{"compound": "CsCl-type ScRh", "method": "B3LYP", "calculated HOMO-LUMO gap [eV]": 0.000}
{"compound": "NiW", "space_group": "P4/mmm", "method": "PBEsol", "a [Å]": 2.650, "c [Å]": 3.690, "volumetric mass density [g/cm3]": 15.55, "average nearest-neighbor distance [Å]": 2.629, "minimum distance between any two atoms [Å]": 2.629}
{"compound": "Ga2AlP3", "space_group": "P3m1", "system": "(11-20) surface, 5.7 Å film", "method": "LDA", "ionization energy [eV]": 5.66}
{"compound": "Ni-In-Bi compound Ni3In2Bi2", "space_group": "C2/m, monoclinic", "system": "(0 0 1) slab, 10.5 Å thick layer", "method": "r2SCAN+SOC", "calculated energy band gap [eV]": 0.00}
{"compound": "tin telluride", "space_group": "R-3m, rhombohedral", "system": "2D sheet, number of layers: 2", "method": "rev-vdW-DF2", "ionization energy [eV]": 4.53}
{"compound": "Ag-Cu-Al compound AgCu4Al5", "space_group": "Cm, monoclinic", "system": "(0 1 0) slab, 4.1 Å thick layer", "method": "PBEsol", "average nearest-neighbor distance [Å]": 2.499, "height difference between the highest and lowest nuclei in the film [Å]": 2.663, "minimum distance between any two atoms [Å]": 2.441}
{"compound": "Hf-Zr-Au-In compound Hf3ZrAu6In6", "space_group": "I-42m, tetragonal", "method": "PBE", "formation energy from the elements [eV/atom]": -0.27}
{"compound": "Ga3AsSb2", "space_group": "P3m1, trigonal", "system": "(11-20) slab, 6.3 Å thick layer", "method": "PBEsol", "E_vac − E_CBM [eV]": 4.74}
{"compound": "V2CB", "space_group": "P4/mmm, tetragonal", "system": "(1 1 0) slab, 6.3 Å thick layer", "method": "LDA", "remark": "doubtful: it includes the strain energy of another functional's geometry", "γ_surf [J m-2]": 1.90}
{"compound": "beta-silicon nitride", "system": "C at the N position (site 2 of 2), dopant: C, 6.25%", "method": "PBEsol", "total spin magnetic moment of the cell [Bohr magnetons]": 1, "largest on-site spin moment [Bohr magnetons]": 0.343}
{"compound": "tungsten molybdenum telluride (WMoTe4)", "space_group": "Pm, monoclinic", "system": "neutral W on the Te site (site 6 of 8), 24 atoms per supercell, pure elements as reference", "method": "vdW-DF-C09", "remark": "doubtful: it includes the strain energy of another functional's geometry", "defect formation enthalpy ΔH_f [eV]": 4.03}
{"compound": "copper tin nitride (Cu4SnN4)", "space_group": "P-43m, cubic", "method": "PBE", "ν_VRH": 0.338}
{"compound": "TiSiC2", "space_group": "P3m1, trigonal", "system": "As at the C position (site 6 of 6), 1 in every 24 substituted", "method": "LDA", "remark": "doubtful: the moment doesn't fit the electron count, so bands are partly filled on this k-mesh", "total spin magnetic moment of the cell [Bohr magnetons]": 0.536, "largest on-site spin moment [Bohr magnetons]": 0.066}
{"compound": "TaNbCo6", "space_group": "P4/mmm", "method": "r2SCAN+rVV10", "density of states within about 0.4 eV of the Fermi energy [states/eV per atom]": 0.876}
{"compound": "Ni-Ag-Cu compound NiAgCu2", "space_group": "P-3m1, trigonal", "system": "(10-10) slab, 9.2 Å thick layer", "method": "MACE-MPA-0 (machine-learned potential)", "γ_surf [J m-2]": 0.91}
{"compound": "Ni-Zn-Al compound Ni3Zn2Al", "space_group": "P4/mmm, tetragonal", "system": "(1 0 1) slab, 8.0 Å thick layer", "method": "MACE-MPA-0 (machine-learned potential)", "γ_surf [J m-2]": 1.88}